First-principles data

O-covered V(110) prepared by dosing 300 L of O$_{2}$ at 250 K by r2SCAN (VASP) → adsorption energy E$_{ads}$ of the final O adatoms -2.68 eV, average E$_{ads}$ of O -4.56 eV
chemisorbed oxygen on Re(0001) by PET-MAD (a learned potential) → E$_{ads}$(O) at 1/4 ML -4.89 eV, differential adsorption energy of oxygen on going from 1/4 to 1/2 monolayer -4.75 eV, differential E$_{ad}$ of O (θ from 1/2 to 1 ML) -3.85 eV, ω$_{⊥}$ of adsorbed O at θ = 1/4 ML 535 1/cm
Si hopping along Si¹⁺-O-C(for Si²⁺) at a Si(110)/SiO2 interface, model A (across 10: Si-O-Si 139°) by PET-MAD (a learned potential) → total-energy change for the migration step -1.57 eV, migration energy 0.28 eV
substitutional P on Ge site 6 (7 Ti, 1 Ge and 1 Si neighbors) in the amorphous Ti$_{0.50}$(Si,Ge)0.50 contact film on Si$_{0.5}$Ge$_{0.5}$ (sample 4) by a tunnelling model on HSE06 + spin-orbit coupling → log10(contact resistivity in ohm-cm²) -8.66
Sb for Ge in the film (site 24, with 7 Ti as neighbours) at a contact of amorphous Ti0.50(Si,Ge)0.50 on Si0.5Ge0.5, wide sample 6 by r2SCAN (VASP, relaxed) → E$_{seg}$ (bulk → site) -1.08 eV, electron injection barrier shift 0.00682 eV, dopant-induced volume change 5.45 Å³
oxygen on Co(0001), after 3 L of O2 at 350 K by kinetic Monte Carlo on the mean of r2SCAN and BEEF-vdW (remark: a bulk oxide is more stable) → atomic oxygen coverage Θ 0.27 ML
indium impurity occupying silicon site 1 in plane 2, surrounded by 4 Si, at an amorphous Ti$_{0.50}$Si$_{0.50}$ contact on silicon (sample 17) by r2SCAN (VASP, relaxed) → E$_{seg}$ (bulk → site) -0.828 eV, electron injection barrier shift 0.144 eV, dopant-induced volume change 6.56 Å³
O-covered Ti(0001) prepared by dosing 1.5 L of O$_{2}$ at 350 K by BEEF-vdW (VASP) → adsorption energy E$_{ads}$ of the final O adatoms -5.60 eV, average E$_{ads}$ of O -5.74 eV
As substituting for Ge in plane 3 at the interface of amorphous Ti$_{0.33}$(Si,Ge)0.67 on Si$_{0.5}$Ge$_{0.5}$ (site 4, with 1 Ti, 1 Ge and 3 Si neighbors, sample 4) by a tunnelling model on r2SCAN (VASP, relaxed) → log10(contact resistivity in ohm-cm²) -9.39
(10-13) grain boundary in ruthenium with interstitial sulfur at both site 1 and site 3 by PET-MAD (a learned potential) → average segregation energy per defect -0.868 eV, grain boundary energy -0.625 J/m², GB expansion e$_{GB}$ 1.21 Å
substitutional S on Ge site 1 (1 Ti, 3 Ge and 1 Si neighbors) in the amorphous Ti$_{0.50}$(Si,Ge)0.50 contact film on Si$_{0.5}$Ge$_{0.5}$ (sample 1) by r2SCAN (VASP, relaxed) → E$_{seg}$ (bulk → site) -1.53 eV, electron injection barrier shift 0.0536 eV, dopant-induced volume change 6.47 Å³
a Σ3 twist (110) grain boundary in Mo with B in hole 1 and N in hole 2 by PET-MAD (a learned potential) → average segregation energy per defect -1.14 eV, grain boundary energy -1.08 J/m², GB expansion e$_{GB}$ 0.451 Å
S dopant occupying Si site 1 in the amorphous Ti$_{0.50}$Si$_{0.50}$ contact film on Si (wide sample 3, neighboring atoms: 2 Ti and 3 Si) by DFT (r2SCAN) → dopant-induced volume change 6.62 Å³, residual ΔE after dopant removal 0.0013 eV, unrecovered volume change after removing the dopant (magnitude) 0.0048 Å³
O/Sc(0001) (ε = -4%) by r2SCAN (our DFT code) → E$_{ads}$(O) at 1/4 ML -6.58 eV, ω$_{⊥}$ of adsorbed O at θ = 1/4 ML 335 1/cm
P for Si in plane 2 (site 1, with 1 Ti and 4 Si as neighbours) at a contact of amorphous Ti0.50Si0.50 on Si, sample 7 by a tunnelling model on HSE06 + spin-orbit coupling → log10(contact resistivity in ohm-cm²) -9.23
a (10-11) grain boundary in Ru with O in hole 1 and O in hole 2, in a 2-fold cell by LDA (SIESTA, on a learned potential's structure, single-ζ) → grain boundary specific resistivity 0.7424 fΩ m²